compound	case	theory	remark	vertical position of the middle anion relative to the mean of the two metal heights (positive up) at s = 2.27 Å [angstrom]	vertical position of the middle anion relative to the mean of the two metal heights (positive up) at s = 2.58 Å [angstrom]	vertical position of the middle anion relative to the mean of the two metal heights (positive up) at s = 2.89 Å [angstrom]	vertical position of the middle anion relative to the mean of the two metal heights (positive up) at s = 3.31 Å [angstrom]	vertical position of the middle anion relative to the mean of the two metal heights (positive up) at s = 3.64 Å [angstrom]	vertical position of the middle anion relative to the mean of the two metal heights (positive up) at s = 3.96 Å [angstrom]
an α-In2Se3-type monolayer of Ga2SSe2 (S-Ga-Se-Ga-Se from the bottom)	the polar form is the one with its fourfold metal below, uniform polarization reversal at fixed lattice, starting with the fourfold metal below and sixfold above, s is the path length over all atoms	r2SCAN+rVV10	not checked against measurements	-0.03	-0.10	-0.15	-0.24	-0.30	-0.33